Computed values

formula  space group  case  experimental value  functional  remark  low-frequency dielectric constant
orthorhombic ordered Cs0.6Li0.4I  Imm2  -  -  GGA-PBEsol  -  7.8
tetragonal Mg3SeTe2  I-4m2  -  -  GGA-PBEsol  -  7.8
orthorhombic Li2H4O2BrI  Pmm2  +1% uniaxial strain parallel to [001]  -  GGA-PBEsol  doubtful: two programs disagree under PBEsol  11.3
tetragonal lithium lanthanum aluminum oxide (Li2LaAlO4)  I-42m  -  -  r²SCAN  -  13.5
cubic strontium zirconium selenide (Sr6ZrSe8)  Fm-3m  -  -  GGA-PBEsol  -  12.7
orthorhombic K2Na2MgZn3P4  Fmm2  -  -  r2SCAN+D4  -  14.2
tetragonal beryllium cadmium telluride (Be2Cd3Te5)  I-4m2  -  -  GGA-PBEsol  -  11.0
chalcopyrite AgGaS2  I-42d  -  static permittivity 8.37 (chalcopyrite)  GGA-PBEsol  doubtful  10.3
tetragonal ordered Ba0.5Sr0.5F2  P4/mmm  (1+1) SL  -  GGA-PBEsol  -  7.9
ZnTe  Pnma  -  ZnTe (cubic, F-43m): static permittivity 10.4 (300 K)  GGA-PBEsol  doubtful: the cell may not be fully relaxed  9.9
Sn3Pb5O12  P1  +0.5% biaxial strain in the (001) plane  -  GGA-PBEsol  doubtful  27.7
NaBC  P63/mmc  +3% biaxial strain in the (0001) plane  -  r2SCAN+D3(BJ)-ATM  -  11.3